formula; case; theory; remark; result
amorphous In-Ga-Zn oxide (In:Ga:Zn = 2:1:2); 91 O atoms, defect-free, quenched sample 2; r2SCAN; "not checked against measurements; a learned potential made the glass"; "mean initial-state O 1s binding-energy shift (of the 9 bonded to 3 In and 1 Zn, relative to the mean of all) 0.08 eV; mean initial-state O 1s binding-energy shift (of the 3 bonded to 4 In, relative to the mean of all) 0.39 eV; mean initial-state O 1s binding-energy shift (of the 3 bonded to 1 In, 2 Ga and 1 Zn, relative to the mean of all) 0.52 eV; mean initial-state O 1s binding-energy shift (of the 11 bonded to 1 In, 1 Ga and 1 Zn, relative to the mean of all) -0.20 eV; mean initial-state O 1s binding-energy shift (of the 7 bonded to 1 In, 1 Ga and 2 Zn, relative to the mean of all) 0.12 eV; mean initial-state O 1s binding-energy shift (of the 5 bonded to 1 In and 3 Zn, relative to the mean of all) -0.10 eV"
In-Ga-Zn oxide (amorphous, 3:1:2 metal atomic ratio); "12 O atoms (those within 4 Å of the defect) at an O vacancy (charge 0; the missing O was bonded to 3 In; nearest metals In at 1.8 Å, In at 1.8 Å, In at 2.1 Å, Ga at 3.6 Å and Zn at 3.7 Å)"; r2SCAN; "not checked against measurements; a learned potential made the glass"; mean initial-state O 1s binding-energy shift (relative to the same atoms without the defect) 0.02 eV
amorphous Hf0.5Zr0.5O2 on amorphous SiO2; model's 4 O atoms bonded to one Si and one Zr in the amorphous SiO2 in a stack; PBEsol on HSE06 geometries; "atoms' shifts narrowly missed their lab check; one small model of the interface; includes this model's interface dipole"; "mean initial-state O 1s binding-energy shift (relative to the mean line inside the amorphous Hf0.5Zr0.5O2) -0.36 eV; lowest initial-state O 1s binding-energy shift (relative to the mean line inside the amorphous Hf0.5Zr0.5O2) -0.61 eV; highest initial-state O 1s binding-energy shift (relative to the mean line inside the amorphous Hf0.5Zr0.5O2) 0.07 eV"
amorphous Ga-Zn mixed oxide with a molar Ga-to-Zn ratio of 1:5; "12 O atoms (those within 4 Å of the defect) at an O vacancy holding one H (charge -1; as H on metal; the missing O was bonded to 1 Ga and 2 Zn; nearest metals Zn at 1.8 Å, Zn at 2.1 Å, Zn at 2.7 Å, Zn at 2.7 Å and Ga at 2.9 Å)"; r2SCAN; "not checked against measurements; a learned potential made the glass; metals trap two of the electrons, and in HSE06 such forms are almost never as stable as charge +1; without the cell's charged background, about 0.2 eV higher per unit of positive charge"; mean initial-state O 1s binding-energy shift (relative to the same atoms without the defect) -0.04 eV
non-crystalline SiO₂ layer over a non-crystalline InGaZnO₄ underlayer; model's 3 O atoms bonded to two Ga, one In and one Zn in the amorphous InGaZnO4 in a stack; PBEsol on HSE06 geometries; "atoms' shifts narrowly missed their lab check; one small model of the interface"; "mean initial-state O 1s binding-energy shift (relative to the mean line inside the amorphous InGaZnO4) -0.01 eV; lowest initial-state O 1s binding-energy shift (relative to the mean line inside the amorphous InGaZnO4) -0.19 eV; highest initial-state O 1s binding-energy shift (relative to the mean line inside the amorphous InGaZnO4) 0.32 eV"
amorphous Ga-Zn oxide (Ga:Zn = 2:1); "17 O atoms (those within 4 Å of the defect) at an O vacancy holding one H (charge -1; as H on metal; the missing O was bonded to 2 Ga and 2 Zn; nearest metals Ga at 1.1 Å, Ga at 1.7 Å, Zn at 2.5 Å, Ga at 3.2 Å and Zn at 3.4 Å)"; r2SCAN; "not checked against measurements; a learned potential made the glass; metals trap two of the electrons, and in HSE06 such forms are almost never as stable as charge +1; includes a lasting rearrangement of the glass; without the cell's charged background, about 0.2 eV higher per unit of positive charge"; mean initial-state O 1s binding-energy shift (relative to the same atoms without the defect) -0.06 eV
Al₂O₃/Al₀.₂₅Ga₀.₇₅N(0001); model's 2 O atoms bonded to two Al in the amorphous Al2O3 in a stack; PBEsol on HSE06 geometries; "atoms' shifts narrowly missed their lab check; one small model of the interface; the glass has partly ordered"; "mean initial-state O 1s binding-energy shift (relative to the mean line inside the amorphous Al2O3) -1.13 eV; lowest initial-state O 1s binding-energy shift (relative to the mean line inside the amorphous Al2O3) -1.24 eV; highest initial-state O 1s binding-energy shift (relative to the mean line inside the amorphous Al2O3) -1.03 eV"
amorphous In-Zn mixed oxide with a molar In-to-Zn ratio of 5:1; "10 non-hydroxyl O atoms (those within 4 Å of the defect) at interstitial H (charge +1; as a hydroxyl; nearest metals Zn at 2.2 Å, In at 2.5 Å, In at 2.5 Å, Zn at 2.7 Å and In at 2.8 Å)"; r2SCAN; "not checked against measurements; a learned potential made the glass; without the cell's charged background, about 0.2 eV higher per unit of positive charge"; mean initial-state O 1s binding-energy shift (relative to the same atoms without the defect) 0.04 eV
amorphous In-Zn mixed oxide with a molar In-to-Zn ratio of 1:5; 78 O atoms, melt-quench model no. 2, without defects; r2SCAN; "not checked against measurements; a learned potential made the glass"; "mean initial-state O 1s binding-energy shift (of the 8 bonded to 2 In and 2 Zn, relative to the mean of all) 0.04 eV; mean initial-state O 1s binding-energy shift (of the 35 bonded to 1 In and 3 Zn, relative to the mean of all) 0.09 eV; mean initial-state O 1s binding-energy shift (of the 28 bonded to 4 Zn, relative to the mean of all) -0.08 eV"
In-Ga-Zn oxide (amorphous, 2:2:1 metal atomic ratio); "11 non-hydroxyl O atoms (those within 4 Å of the defect) at interstitial H (charge -1; as a hydroxyl; nearest metals Ga at 2.3 Å, In at 2.7 Å, Ga at 2.9 Å, In at 2.9 Å and Ga at 2.9 Å)"; r2SCAN; "not checked against measurements; a learned potential made the glass; metals trap two of the electrons, and in HSE06 such forms are almost never as stable as charge +1; without the cell's charged background, about 0.2 eV higher per unit of positive charge"; mean initial-state O 1s binding-energy shift (relative to the same atoms without the defect) 0.02 eV
In-Ga-Zn oxide (amorphous, 1:1:4 metal atomic ratio); "9 non-hydroxyl O atoms (those within 4 Å of the defect) at interstitial H (charge -1; as a hydroxyl; nearest metals Zn at 2.5 Å, Zn at 2.6 Å, In at 2.7 Å, In at 2.8 Å and Zn at 2.9 Å)"; r2SCAN; "not checked against measurements; a learned potential made the glass; it may ionize in a larger cell; metals trap two of the electrons, and in HSE06 such forms are almost never as stable as charge +1; without the cell's charged background, about 0.2 eV higher per unit of positive charge"; mean initial-state O 1s binding-energy shift (relative to the same atoms without the defect) -0.06 eV
amorphous InGaZnO4; "13 O atoms (those within 4 Å of the defect) at an O vacancy (charge +2; the missing O was bonded to 2 In and 1 Zn; nearest metals In at 1.9 Å, In at 2.3 Å, Zn at 2.4 Å, Ga at 3.4 Å and Ga at 3.5 Å)"; r2SCAN; "not checked against measurements; a learned potential made the glass; includes a lasting rearrangement of the glass; without the cell's charged background, about 0.2 eV higher per unit of positive charge"; mean initial-state O 1s binding-energy shift (relative to the same atoms without the defect) 0.10 eV
amorphous In-Ga-Zn oxide (In:Ga:Zn = 1:1:2); "10 O atoms (those within 4 Å of the defect) at an O vacancy (charge 0; the missing O was bonded to 2 Ga and 1 Zn; nearest metals Ga at 1.4 Å, Ga at 1.4 Å, Zn at 2.1 Å, In at 3.1 Å and Zn at 3.2 Å)"; r2SCAN; "not checked against measurements; a learned potential made the glass"; mean initial-state O 1s binding-energy shift (relative to the same atoms without the defect) 0.15 eV
amorphous In-Zn mixed oxide with a molar In-to-Zn ratio of 1:1; "11 O atoms (those within 4 Å of the defect) at interstitial H (charge -1; as H on metal; nearest metals Zn at 1.7 Å, In at 1.8 Å, Zn at 2.5 Å, In at 2.8 Å and Zn at 3.3 Å)"; r2SCAN; "not checked against measurements; a learned potential made the glass; usually not the lowest form at this charge; without the cell's charged background, about 0.2 eV higher per unit of positive charge"; mean initial-state O 1s binding-energy shift (relative to the same atoms without the defect) -0.14 eV
amorphous Ga-Zn mixed oxide with a molar Ga-to-Zn ratio of 5:1; 102 O atoms, melt-quench model no. 1, without defects; r2SCAN; "not checked against measurements; a learned potential made the glass"; "mean initial-state O 1s binding-energy shift (of the 22 bonded to 2 Ga and 1 Zn, relative to the mean of all) -0.14 eV; mean initial-state O 1s binding-energy shift (of the 5 bonded to 2 Ga and 2 Zn, relative to the mean of all) 0.14 eV; mean initial-state O 1s binding-energy shift (of the 55 bonded to 3 Ga, relative to the mean of all) 0.04 eV; mean initial-state O 1s binding-energy shift (of the 9 bonded to 3 Ga and 1 Zn, relative to the mean of all) 0.41 eV; mean initial-state O 1s binding-energy shift (of the 4 bonded to 4 Ga, relative to the mean of all) 0.15 eV; mean initial-state O 1s binding-energy shift (of the 3 bonded to 1 Ga and 2 Zn, relative to the mean of all) -0.63 eV"
In₂O₃ in the amorphous state; "10 non-hydroxyl O atoms (those within 4 Å of the defect) at interstitial H (charge -1; as a hydroxyl; nearest metals In at 2.4 Å, In at 2.5 Å, In at 2.6 Å, In at 2.8 Å and In at 3.1 Å)"; r2SCAN; "not checked against measurements; a learned potential made the glass; the structure isn't a minimum in HSE06; metals trap two of the electrons, and in HSE06 such forms are almost never as stable as charge +1; includes a lasting rearrangement of the glass; without the cell's charged background, about 0.2 eV higher per unit of positive charge"; mean initial-state O 1s binding-energy shift (relative to the same atoms without the defect) 0.05 eV